Crystal; Space group; Case; Theory; Remark; Result
Hf2Se3Te; Cm; sheet, number of layers: 2; PBE+D3(BJ); doubtful; electronic DOS in a window of about ±0.2 eV centered on the Fermi energy 0.105 states/eV per atom
HfZrC2; P4/nmm; (100) surface, 8.2 Å film; DFT-PBE; -; electronic DOS in a window of about ±0.2 eV centered on the Fermi energy 0.421 states/eV per atom
dhcp Co(0001) surface; -; thickness t = 13.9 Å; DFT-PBE; -; "electronic DOS in a window of about ±0.2 eV centered on the Fermi energy 0.984 states/eV per atom; spin polarization near the Fermi level -69.87 %; largest atomic spin magnetic moment 1.747 Bohr magnetons"
NbBiCl; P3m1; sheet, 2 layers; DFT-PBE; doubtful: the differences between the cells may be largely numerical noise or rounding; electronic DOS in a window of about ±0.2 eV centered on the Fermi energy 0.552 states/eV per atom